DFT results

Formula & Symmetry & Theory & K_0 [GPa] \\
\hline
HoPt7Si2 & I4/mmm & r2SCAN & 212 \\